Calculated properties

WC gives BaCaPb(101) surface (space group P4/nmm) (d_slab = 8.9 Å) an ionization potential (IP) of 3.57 eV.